ScAuGa (P63/mmc), (11-20) surface, 4.4 Å film by HSE -> electronic DOS in a window of about ±0.2 eV centered on the Fermi energy 0.538 states/eV per atom
TiMoSe4 (C2/m), sheet, 1 layer by r2SCAN+rVV10 -> electronic DOS in a window of about ±0.2 eV centered on the Fermi energy 0.545 states/eV per atom
Au2Zn3 (Fdd2), (100) surface plane, t_film = 9.2 Å by GGA-PBEsol -> electronic DOS in a window of about ±0.2 eV centered on the Fermi energy 0.310 states/eV per atom
ordered TiIn0.8Al0.2 (P4/mmm) by r²SCAN -> electronic DOS in a window of about ±0.2 eV centered on the Fermi energy 0.742 states/eV per atom
Nb4CrN5 (I4/m) by HSE -> electronic DOS in a window of about ±0.2 eV centered on the Fermi energy 0.271 states/eV per atom, spin polarization near the Fermi level 13.50 %, largest atomic spin magnetic moment 2.582 μB
Ta8W (I4/mmm), (100) surface plane, t_film = 19.6 Å by r²SCAN -> electronic DOS in a window of about ±0.2 eV centered on the Fermi energy 0.910 states/eV per atom
La2PtAl (R3m), (11-20) surface, 9.1 Å film by r²SCAN -> electronic DOS in a window of about ±0.2 eV centered on the Fermi energy 0.902 states/eV per atom
Mo2Ti2V, (0001) slab, approximately 14 Å thick, indexed in the ordered unit cell, with Hf on the outermost Ti sites by DFT-LDA -> electronic DOS in a window of about ±0.2 eV centered on the Fermi energy 1.149 states/eV per atom
Ge6Hf2Ta (C222) by r²SCAN -> electronic DOS in a window of about ±0.2 eV centered on the Fermi energy 0.265 states/eV per atom
BiGe2HfO8 (I-4m2), (100) surface plane, t_film = 3.4 Å by HSEsol -> electronic DOS in a window of about ±0.2 eV centered on the Fermi energy 0.107 states/eV per atom
InRh3 (Pmmn) by r2SCAN+D3(BJ) -> electronic DOS in a window of about ±0.2 eV centered on the Fermi energy 0.961 states/eV per atom
Al2LaPt3 (Cmcm), (110) surface plane, t_film = 19.0 Å by r²SCAN -> electronic DOS in a window of about ±0.2 eV centered on the Fermi energy 0.462 states/eV per atom
EuCdPb (P63mc), (11-20) surface, 5.0 Å film by GGA-PBEsol -> electronic DOS in a window of about ±0.2 eV centered on the Fermi energy 1.149 states/eV per atom, spin polarization near the Fermi level 83.18 %, largest atomic spin magnetic moment 6.864 μB
Ni4Si (I4/m), (110) surface plane, t_film = 15.3 Å by mBEEF -> electronic DOS in a window of about ±0.2 eV centered on the Fermi energy 1.196 states/eV per atom
Ni2ScZr2 (P4/mbm) by DFT-LDA -> electronic DOS in a window of about ±0.2 eV centered on the Fermi energy 1.010 states/eV per atom
Hf2Ir3Mg (P4/mmm), (101) surface plane, t_film = 15.0 Å by HSE -> electronic DOS in a window of about ±0.2 eV centered on the Fermi energy 0.264 states/eV per atom
TiCu2 (P63/mmc), (10-10) surface, 12.5 Å film by HSE -> electronic DOS in a window of about ±0.2 eV centered on the Fermi energy 0.393 states/eV per atom, spin polarization near the Fermi level -7.42 %, largest atomic spin magnetic moment 1.539 μB
Zr4ZnInC2 (P-6m2), (11-20) surface, 8.3 Å film by GGA-PBEsol -> electronic DOS in a window of about ±0.2 eV centered on the Fermi energy 0.716 states/eV per atom
NSnY2 (P63/mmc), (11-20) surface plane, t_film = 8.7 Å by r²SCAN -> electronic DOS in a window of about ±0.2 eV centered on the Fermi energy 0.556 states/eV per atom
GaPd2RhSc4 (R-3m), (10-10) surface plane, t_film = 6.7 Å by r²SCAN -> electronic DOS in a window of about ±0.2 eV centered on the Fermi energy 0.724 states/eV per atom
Ag2Au8Sc, (100) slab, thickness: approx. 14 Å, indexing: ordered cell by GGA-PBEsol (remark: doubtful) -> electronic DOS in a window of about ±0.2 eV centered on the Fermi energy 0.297 states/eV per atom
Ta4Nb2C5 (C2/m), (110) surface, 4.5 Å film by GGA-PBEsol -> electronic DOS in a window of about ±0.2 eV centered on the Fermi energy 0.758 states/eV per atom
BaLaP2Pd2 (P-3m1), (11-20) surface plane, t_film = 6.3 Å by r2SCAN+SOC -> electronic DOS in a window of about ±0.2 eV centered on the Fermi energy 0.663 states/eV per atom
VTiSi4 (F222), (110) surface, 6.0 Å film by r²SCAN -> electronic DOS in a window of about ±0.2 eV centered on the Fermi energy 0.464 states/eV per atom, spin polarization near the Fermi level 29.72 %, largest atomic spin magnetic moment 1.542 μB